crystal; space group; case; theory; remark; result
reaction SiH4* → SiH3* + H* on Ni/Si-terminated NiSi(111) precovered with 1.3 (Cp) per nm²; -; 1.54 nm² cell; harmonic transition-state theory on optB88-vdW//rev-vdW-DF2; "the same calculation in rev-vdW-DF2 missed its lab check on clean surfaces' barriers; the barrier may be too low, as DFT didn't follow the whole path"; "log10 of the site-normalized backward rate constant in s⁻¹ at unit coverages, 300 °C -0.8; log10 of the probability of reaction per impinging gas molecule at 300 °C, provided the layer does not block it -2.3"
densified amorphous SiO2; -; one CO2 molecule, at one cell's lowest site, centred 2.66 Å from the nearest atom of the undisturbed glass, closest contact C to O 2.73 Å, at rest; r2SCAN+rVV10; the glass is a bond-switching model; "7th largest harmonic wavenumber of the guest species with the host immobilized 110 1/cm; 8th largest harmonic wavenumber of the guest species with the host immobilized 100 1/cm; 9th largest harmonic wavenumber of the guest species with the host immobilized 70 1/cm"
gas-phase dissociative ionization e⁻ + BH2(OtBu) → BH2 + OtBu⁺ (rearranged) + 2 e⁻; -; -; CCSD(T)//ωB97X-D3(BJ); not checked against measurements; thermodynamic threshold (T = 0 K) 11.98 eV
Cl* adlayer on Si-terminated ZrSi2(021) (cell axes c < a < b); -; 0.92 nm² cell; rev-vdW-DF2; "not checked against measurements; the surface itself rearranges"; adsorbate formation energy averaged over the layer, 8.7 nm⁻², with the chemical potential set by Cl2(g) -2.08 eV
gas-phase reaction SiCl3(CH2CH2CH3) + SiF(OH)(OSiH3)2 → SiCl2(CH2CH2CH3)(OSiF(OSiH3)2) + HCl; -; "second reactant: a molecular model of a silanol beside a fluoride; surface modeled: silica"; transition-state theory with Eckart tunneling on PBE0-D3(BJ)//ωB97X-D3(BJ); "not checked against measurements; part of the path wasn't followed, so the barrier may be higher"; "log₁₀ of the second-order rate constant (cm³ molecule⁻¹ s⁻¹) in the infinite-pressure limit at 100 °C -26.0; log₁₀ of the second-order rate constant (cm³ molecule⁻¹ s⁻¹) in the infinite-pressure limit at 200 °C -24.2; log₁₀ of the second-order rate constant (cm³ molecule⁻¹ s⁻¹) in the infinite-pressure limit at 300 °C -23.1; log₁₀ of the second-order rate constant (cm³ molecule⁻¹ s⁻¹) in the infinite-pressure limit at 400 °C -22.2"
Mn substituting for Al at the metastable form of the coincidence interface of RuAl(110) with O-terminated α-quartz SiO2(0001); -; most stable site, one solute atom per 1.26 nm², matched at 10:6 surface cells, rotated by 0°, SiO2 strained by 1.1% and -1%; DFT-r2SCAN; "an idealized interface, with no sites tried inside the SiO2; the partner has distorted; the clean interface may be only metastable; the host has moments that may be an artifact; the interface was relaxed in a higher electronic state"; "shortest Mn-Ru distance from the solute 2.53 Å; shortest Mn-Al distance from the solute 2.91 Å; Bader partial charge of the Mn impurity atom 0.75 e; m_Hirshfeld of the Mn solute 3.42 Bohr magnetons; manganese solute atomic volume from Voronoi analysis 14.7 Å3"
anatase TiO2 with 1 Si for Ti in 8 formula units; -; (101) film at 0% biaxial strain, space group P-42m, the ideal anatase cell's axes; DFT-PBEsol; the same calculation in PBEsol on the r2SCAN+rVV10 structure missed its lab check; "optical dielectric constant along the a axis 6.40; ε∞ along b 6.40; optical permittivity ε∞ along c 6.03"
IGZO (InGaZnO4); #10; defect pair of F incorporated on the O sublattice and an interstitial F atom, Ga and Zn ordered in rows, charge +2, spin 1, on the O site with 2 Ga and 2 Zn at a mean 1.99 Å, about C1 symmetry, nucleus: O with 1 Ga at 1.94 Å and 2 Zn at 2.05 Å, with the most spin; DD-PBE0 on HSE06 geometries; the defect's images may have set the spin's place; "isotropic part of the ¹⁷O hyperfine tensor -26.0 MHz; anisotropic part b of the ¹⁷O hyperfine interaction (A∥ = a_iso + 2b) -59.3 MHz; ¹⁷O CQ -11.7 MHz; Voronoi spin population of the atom 0.766 electrons"